Calculated properties

crystal; space group; system; functional; remark; result
In-Ga-O in the amorphous phase (In:Ga at. ratio 2:1); -; "O atom (bonded to 3 In and 1 Ga; 3.06 Å from the defect) at interstitial H (charge +1; as a hydroxyl; nearest metals Ga at 2.4 Å, In at 2.6 Å, Ga at 2.9 Å, In at 2.9 Å and In at 3.1 Å)"; HSE06 on r2SCAN geometries; "such values missed their lab check; a learned potential made the glass"; ¹⁷O C_Q 3.24 MHz
hafnium silicate (HfSiO4); I41/amd; complex of a La-on-Hf substitution and an interstitial H atom (La_Hf–H_i), charge 0, C1 symmetry, local vibrational mode: the 3rd highest of 4, in a phonon gap; r²SCAN; -; "fraction of the mode's kinetic energy on one O atom 0.99 Å from the defect H atom 0.42; fraction of the mode's kinetic energy localized on the defect's H atom 0.28; kinetic energy distribution (KED) fraction for one silicon atom in the vicinity of the defect 0.21; angle between the c axis and the displacement of the defect H atom 39 °"
AlH2(C5H5)* → AlH2* + C5H5* over Al/Ru-terminated RuAl(110); -; -; r2SCAN+rVV10//rev-vdW-DF2; "this method puts whole depositions too far uphill; an adsorbate's ring lies on the surface, and has nearly left its metal; the slab's lower magnetic state isn't used"; reaction energy with each species adsorbed separately 0.10 eV
Ga-Zn-O in the amorphous phase (Ga:Zn at. ratio 2:1); -; "O vacancy with one H 3.6 Å away (charge 0; as H on metal; the missing O was bonded to 2 Ga and 1 Zn; the metals nearest to the vacant site are Ga at 1.6 Å, Ga at 1.8 Å, Zn at 2.1 Å, Ga at 3.2 Å and Ga at 3.3 Å)"; LAK on r2SCAN geometries; "not checked against measurements; a learned potential made the glass; this form is never the stable one in HSE06"; "standard deviation σ of the entire In, Ga and H hyperfine pattern in ESR 52.3 mT; standard deviation of the full EPR spectrum due to In, Ga and H hyperfine splittings excluding the largest-contributing nucleus 31.4 mT; effective fraction of the ~170-atom cell over which the spin is delocalised (participation ratio) 0.047"
clean Si0.5Ge0.5(100)-p(2×2) with buckled dimers; -; Ru atom (bonded to H and 6 C, and to 2 Si and Ge of the surface) of intact adsorbed Ru(EtCp)2, surface concentration Γ = 0.82 nm⁻²; r2SCAN on r2SCAN+rVV10 geometries; "one random arrangement of the alloy; partly dissociated, with a bond stretched by over 18%"; "net Bader charge of the ruthenium atom in the ground state 0.17 e; net Bader charge of the core-ionized ruthenium atom, core-hole charge included -0.10 e; Bader electrons gained by the adsorbate upon core-hole creation (overestimates the charge transfer) 0.71"
WN; Pm-3m; interstitial V; RPBE on r2SCAN geometries; not checked against measurements; V defect formation energy (reference: elemental bulk V) -1.26 eV
ZnF2 (bulk); P42/mnm; etch reaction ZnF2(s) + CH3COOH(g) → ZnF(CH3COO)(g) + HF(g); r2SCAN+rVV10; -; total reaction energy per atom removed 2.64 eV
thermal ALD of NiSi on Ni/Si-terminated NiSi(010) (axes b < a < c) from Ni(tmeda)Cl2, then Si2H6; -; doses: 10 Pa for 2 s then 100 Pa for 10 s, with 5 s purges, tmeda: tetramethylethylenediamine; a mean-field microkinetic model on optB88-vdW//rev-vdW-DF2 (worse than guessing on published processes); "this model missed its lab check; growth from the precursor alone may be false; the model has no sink for the precursor's carbon, so any that stays limits growth; some by-products' volatility is assumed; saturation is unsure, as dense layers rebuild the surface; a dose's limit may be the assumed depth at some temperatures; near this end, the deposit may be partly another silicide or the metal"; ALD window start temperature (temperature scan 50 to 400 °C) 50 °C
rutile SnO2; P42/mnm; Ag on Sn's site, charge -1, spin 1, about D2h symmetry, nucleus: O with 2 Sn at 2.02 Å and 1 Ag at 2.12 Å, 2.12 Å from the atom with the most spin, mean of 2 alike; HSE06; -; "smallest-magnitude principal value of the ¹⁷O hyperfine tensor -35.2 MHz; ¹⁷O principal hyperfine coupling constant (middle by magnitude) -35.8 MHz; ¹⁷O A-tensor eigenvalue of largest magnitude -72.9 MHz; core spin-polarisation contribution to A_iso(¹⁷O) 9.83 MHz"
one adsorbed Zn atom on an Mg(0001) substrate; -; -; PBEsol; the same calculation in r2SCAN+rVV10 missed its lab check on barriers; "activation energy for adatom hopping along the easiest direction 0.035 eV; E_a (exchange mechanism, adatom with surface atom) 0.504 eV"
h-boron nitride; P63/mmc; C-on-B substitution (CB), spin state with total moment 1 μB for defect charge 0 and 0 μB for defect charge -1; HSE06; such values missed their lab check; "ΔE_rel at q = 0, initial geometry q = -1 0.89 eV; S (q = 0, from the q = -1 geometry) 28; energy of the effective phonon mode at charge 0, 1D configuration coordinate for the 0/-1 transition 28 meV; ΔE_rel at q = -1, initial geometry q = 0 0.53 eV; S (q = -1, from the q = 0 geometry) 9.0; energy of the effective phonon mode at charge -1, 1D configuration coordinate for the 0/-1 transition 49 meV"
indium phosphide (InP); -; B-on-P substitution (BP), charge-neutral, N↑ − N↓ = 2; PBEsol (partly with r2SCAN force constants) + T-matrix and Boltzmann transport; "the same calculation in r2SCAN missed its lab check; leaves out scattering by the defect's spin or reorientation; rough, as it's largely extrapolated to long waves; rough, as its electronic state depends on the k-points; sensitive to a small gap between the defect's levels"; κ_ph (T = 300 K, n_def = 1 × 10²¹ cm⁻³) 9.34 W m-1 K-1
dissociation of adsorbed NH3 into adsorbed NH2 and H on Br-precovered Mo(321) (7.2 Br atoms per nm²); -; lateral cell area: 1.11 nm²; optB88-vdW//rev-vdW-DF2; "the same calculation in rev-vdW-DF2 missed its lab check on clean surfaces' barriers; any barrier to entering the layer is left out"; transition-state energy relative to the gas-phase reactant -0.13 eV
SiH3SiHSiH3 adsorbed on the Cl-precovered (8.1 nm⁻²), Si-terminated (112) surface of tetragonal MoSi2; -; lateral cell area: 1.24 nm²; optB88-vdW//rev-vdW-DF2; "the same calculation in rev-vdW-DF2 missed its lab check on clean surfaces; the surface itself rearranges; the layer rearranges into a higher form than its reference, and a lower one may exist; the layer has a lower arrangement that the search missed; may include a further rebuilding of the surface"; "reaction energy of formation from gaseous SiH4 and gaseous H2 -0.48 eV; shift in adsorption energy vs. the clean surface (positive if weaker) 0.63 eV"
aqueous cleavage of the Si-C bond of SiF3-CH2SiH3 (a cluster model of SiC or SiCO) by water (helped by ethylenediamine); -; microsolvated by 3 extra waters, 1 mol/L etchant, associative route; ωB97M-V/C-PCM//B3LYP-D4; this method missed its lab check; Gibbs free energy change from the separated reactants to the product complex at 25 °C -116.1 kJ mol⁻¹
germanium (Ge); -; complex of C at a substitutional site and P at a substitutional site (CGe–PGe), spin state with total moment 0 μB for defect charge +1 and 1 μB for defect charge 0; DD-r2SCAN; "a lower electronic state was found; the pair isn't bound at some charges; from an extrapolated curve; such values missed their lab check"; ΔE_rel at q = 0, initial geometry q = +1 0.50 eV
hydroxyl-covered monoclinic ZrO2(-111) with a bridging OH density of 4.5 × 10¹⁴ cm⁻²; -; "surface Zr atom (bonded to 6 O, and to Cl of the adsorbate; 1.5 Å below the adsorbate-free surface's top heavy atom; one of 2 alike) beside reacted PCl3 (split into ClP (on O) and 2 × Cl (on Zr)), surface concentration Γ = 0.75 nm⁻²"; r2SCAN ΔSCF on r2SCAN+rVV10 geometries; "its lab check passed, but had no case like this; other products may be lower; less sure for a transition metal in a compound"; "Zr 3d5/2 core-level shift with respect to the substrate line 0.16 eV; Zr 3d5/2 core-level shift excluding final-state screening, relative to the same line of the substrate 0.13 eV; Zr 3d5/2 final-state shift vs. the substrate line 0.03 eV"
the reaction C2H4* → 2 CH2* on Si-terminated NiSi2(111) precovered with 15.6 Si per nm²; -; 1.15 nm² cell; r2SCAN+rVV10//rev-vdW-DF2; "the same calculation in rev-vdW-DF2 missed its lab check on clean surfaces' barriers; the surface itself rearranges; an adsorbed state may be short-lived; the products may have a lower form, or attract"; E_TS − E(separately adsorbed products) 1.50 eV
half-cell reaction [Sn(C6H4O2)(OH)3(H2O)]⁻ + 2 H⁺ + 2 e⁻ ⇌ [Sn(C6H4O2)(OH)]⁻ + 3 H2O (aqueous); -; ligand, in any protonation state: catecholate; LC-ωPBE-D3(BJ)/SMD//B3LYP-D4 with no outer waters; "the same calculation in ωB97M-V/SMD missed its lab check; the method's mean absolute error on like measurements is 0.44 V"; standard electrode potential vs SHE 0.15 V
oxygen interstitial near the interface between orthorhombic Hf0.5Zr0.5O2(100) and amorphous SiO2; -; 0.1 Å into the orthorhombic Hf0.5Zr0.5O2 from interface 1, bonded to 2 Hf + 1 Zr at charge +1, bonded to 1 Hf + 1 Si + 1 Zr at charge -2; HISS; "one site in one model; the defect moves or rebonds away from this site; the same calculation in HSE06 missed its lab check"; "ε(+1/0) above the valence band of orthorhombic-phase Hf0.5Zr0.5O2 2.35 eV; ε(0/-2) above the valence band of orthorhombic-phase Hf0.5Zr0.5O2 2.74 eV"
a shorted capacitor of polar (Pca21) Hf0.5Zr0.5O2 (001) between Ti-ended TiN(111) electrodes; -; 8 cation planes thick, ordered alloy, rock-salt TiN strained to fit the film, single domain, polarization counted from cubic fluorite, with Al in place of all the outermost cations and 1/2 O removed for each outermost cation at its top interface, at the bottom electrode; TASK on r2SCAN+rVV10 geometries; "the same calculation in r2SCAN+rVV10 missed its lab check; an interface reacted; includes any change in the interface's bonding"; ferroelectric modulation of the electron barrier height (polarisation away from minus towards the electrode) 0.59 eV
ferroelectric orthorhombic hafnium oxide; -; In-on-Hf substitution (InHf), charge +1, spin 1, about C1 symmetry, nucleus: O with 2 Hf at 2.03 to 2.14 Å, 1 O at 2.34 Å and 1 In at 2.44 Å, 2.97 Å from the atom with the most spin; r2SCAN on HSE06 geometries; "a lower, rearranged state exists; the electron may be partly the host's own; in a test radical the isotropic part was over 25% off the all-electron value"; "¹⁷O hyperfine coupling (A_xx + A_yy + A_zz)/3 -32.9 MHz; uniaxial hyperfine constant b of the oxygen-17 nucleus (A∥ = a + 2b) -38.2 MHz"
α-cristobalite SiO2(101) with 4.9 single silanols per nm²; -; "band of the skeletal bend at CH bonded to two C and Hf (mixed with the bend of CH bonded to two C and Hf; skeletal bend at Hf bonded to five C, N and two O; the higher in wavenumber of 2 such; 2 modes per cell) at the reacting site before the step O-Hf(C5H5)(NMe2)(OH)* + H2O → O-Hf(C5H5)(OH)2* + HNMe2 (earlier: HfCp(NMe2)3 binds at O-H and loses NMe2 as HNMe2, then H2O replaces the grafted group's NMe2 with OH, releasing HNMe2), 1.6 nm² cell"; PBEsol; not checked against measurements; IR intensity per cell with the field normal to the surface 0.0 km/mol
a-InGaZnO (In:Ga:Zn = 3:1:1); -; "O atom (bonded to 2 In and 2 Zn; 2.41 Å from the defect) at interstitial H (charge -1; as a hydroxyl; nearest metals Zn at 2.4 Å, Zn at 2.7 Å, In at 2.7 Å, In at 2.9 Å and In at 2.9 Å)"; r²SCAN; "such values missed their lab check; a learned potential made the glass; metals trap two of the electrons, and in HSE06 such forms are almost never as stable as charge +1; includes a lasting rearrangement of the glass"; "¹⁷O C_Q 2.59 MHz; EFG asymmetry parameter η 0.79"